ordered InTe0.5Se0.5, two-dimensional crystal by DFT (PBE) => conduction band minimum below the vacuum level 3.83 eV
2H-SnS2 [P-3m1, trigonal], two-dimensional crystal, thickness 1 layer by r2SCAN+D3(BJ) => theoretical direct gap Eg,dir 2.176 eV [measured: bulk SnS2 (CdI2 type, P-3m1): smallest direct gap 2.88 eV (single crystal, forbidden direct transitions, optical absorption)]
Sb4STe5 [P-1] by PBE+D3(BJ) => volume 30.1 Å³ per atom
chalcopyrite InCuSe2 [I-42d, tetragonal], (110) surface plane, d_slab = 12.2 Å by PBE+D3(BJ) (remark: doubtful: it includes the strain energy of another functional's geometry) => surface energy σ 0.57 J/m2
ordered Cd0.5Hg0.5Te [R3m, rhombohedral], neutral Hg vacancy (VHg) (site 2 of 2), relative to the pure elements, supercell of 32 atoms by PBE+D3 (remark: doubtful: it includes the strain energy of another functional's geometry) => E_f 1.27 eV
Ge5HfN8 [I-4], Al substituting for Ge (site 2 of 2), 1 in 10 by r2SCAN meta-GGA => unit-cell parameter a 6.966 angstrom, length of lattice vector c 6.920 angstrom, mean distance between the dopant and its 4 nearest neighbours 1.909 angstrom, per-atom volume change ΔV/V0 0.167 %
ordered Ga0.8Al0.2As [R3m, rhombohedral] by DFT (PBE) => longitudinal acoustic velocity (polycrystalline average) 4.937 km s⁻¹, S-wave velocity of the polycrystalline material 2.915 km s⁻¹, Debye temperature ΘD from the average sound velocity 334.7 K
SrCaN [P2/m], (110) surface, 6.3 Å film by r2SCAN meta-GGA => electron work function 2.37 eV
Sr2CN2Cl2 [C2/m], (100) surface, 9.5 Å film by revPBE => conduction band minimum below the vacuum level 0.35 eV
InAl7P4As2Sb2 [Cm, monoclinic] by r2SCAN meta-GGA (remark: doubtful: it includes the strain energy of another functional's geometry) => formation energy referenced to the Pm phases of In4P2AsSb and Al4P2AsSb 5.755 meV per atom
ordered Sn0.25Si0.75O2 [Cmmm, orthorhombic], neutral Si vacancy (VSi) (site 2 of 2), relative to the pure elements, supercell of 24 atoms by DFT (PBEsol) (remark: doubtful: the cell isn't fully relaxed) => E_f 13.52 eV
ScSb3Te6 [Cm, monoclinic], neutral Te vacancy (VTe) (site 3 of 6), supercell of 30 atoms by DFT-LDA => net μ_spin per cell 0.000 μB, largest single-site spin moment (m_max) 0.000 μB
ZnNaAs [P4/nmm, tetragonal] by HSE06@PBE => theoretical band gap 1.23 eV
trigonal Te [P3121], (10-11) surface, 11.6 Å film by DFT (PBEsol) => theoretical band gap 0.00 eV [measured: bulk Te (P3121): band gap 0.33 eV]
TaGa2Al [I-4m2] by PET-OMat-S (machine-learned potential) => volume 16.0 Å³ per atom
zinc-blende CdO, (110) surface plane, d_slab = 10.8 Å by HSE06 hybrid DFT => conduction band minimum below the vacuum level 5.12 eV